DFT results

formula, system, functional, remark, "scatter (1σ) of the initial-state O 1s binding-energy shift among 32 sites, each averaged over the O within 4 Å of the defect, relative to the same atoms without it [eV]"
amorphous In-Ga oxide (In:Ga = 1:1), interstitial H (charge -1), DFT (r2SCAN), not checked against measurements; a learned potential made the glass; with the core hole its sign may differ; some sites include a lasting rearrangement of the glass; most sites probably have a lower form, 0.11